First-principles data

reduced-density amorphous InGaZnO₄ (ρ = 4.75 g cm⁻³), Zn atom (bonded to 3 O at 1.80 to 2.14 Å), pristine structure from quench run 7
functional: HSE06 on r2SCAN geometries
remark: such values missed their lab check; a learned potential made the glass
nuclear quadrupole coupling constant C_Q of ⁶⁷Zn: -55.2 MHz